{"formula": "trigonal CsF3K2", "sg": "P-3m1", "xc": "hybrid DFT (HSE06)", "computed VBM–CBM gap [eV]": 7.87}
{"formula": "tetragonal Na2Se4TaTl", "sg": "I-42m", "xc": "TM", "conduction-band effective mass [m₀]": 1.01}
{"formula": "triclinic CuLu3O6", "sg": "P-1", "case": "+3% uniaxial strain along [100]", "xc": "DD-r²SCANH+SOC", "computed direct gap E_g,dir [eV]": 2.802}
{"formula": "ScBrI2", "sg": "C2/m", "case": "at 3 GPa", "xc": "HSE06+D3", "average volume per atom [Å³/atom]": 31.5}
{"formula": "tetragonal Sc7Sn4Zr", "sg": "I-42m", "xc": "SOGGA", "enthalpy of formation [eV per atom]": -0.63}
{"formula": "tetragonal AlAs2B", "sg": "P-4m2", "case": "-1.5% biaxial strain in the (001) plane", "xc": "DFT (r2SCAN)", "remark": "without LO-TO splitting", "highest optical phonon frequency at Γ [1/cm]": 644}
{"formula": "rhombohedral HgMgS2", "sg": "R3m", "xc": "DFT (r2SCAN)", "conduction-band effective mass [m₀]": 0.14}
{"formula": "Ti2GaC", "sg": "R3m", "xc": "PET-OMat-S (machine-learned potential)", "shear modulus (VRH average) [GPa]": 89.64, "modulus of elasticity (Hill average) [GPa]": 219.5, "C11 [GPa]": 270.8, "C12 [GPa]": 70.17, "C13 [GPa]": 68.74, "C33 [GPa]": 239.2}